Computed values

At the MACE-MPA-0 (machine-learned potential) level, MgSbTe2Br [C2/m] shows a cell volume per atom of 33.8 A^3/atom.
At the TM level, the (0001) surface plane of rhombohedral Mo<sub>2</sub>Ta<sub>5</sub> [R-3m] (13.0 Å film) shows a DOS near E<sub>F</sub> (about ±0.2 eV) of 1.190 states/eV per atom.
According to PBEsol, cubic Ca<sub>6</sub>SiGeO<sub>2</sub> [Fm-3m] has a formation energy from the elements of -1.59 eV/atom.
At the MACE-MPA-0 (machine-learned potential) level, a neutral Sc vacancy (site 1 of 2) in Sc2GaAl3N6 [P3m1] (48-atom cell, from the pure elements) shows a formation energy of 6.14 eV.
At the HSE06 level, a 2D slab of trigonal CoSe<sub>2</sub> [P-3m1] (3 layers) shows a DOS near E<sub>F</sub> (about ±0.2 eV) of 0.347 states/eV per atom.
According to PBEsol, germanium at the antimony position (Ge<sub>Sb</sub>) in trigonal SnCu<sub>2</sub>SrSb<sub>2</sub> [P-3m1] (1 in 8) has a DOS near E<sub>F</sub> (about ±0.4 eV) of 0.266 states/eV per atom.
According to MGGAC, the (110) surface plane of cubic MnCrNb<sub>2</sub> [Fm-3m] (4.3 Å film) has a net magnetic moment μ of 0.95 μB/atom.
According to r²SCAN, nitrogen at the phosphorus position (N<sub>P</sub>) in triclinic Sc<sub>6</sub>P<sub>2</sub>Te<sub>3</sub>S [P-1] (1 in 6) has a substitution energy E<sub>sub</sub> of 0.56 eV.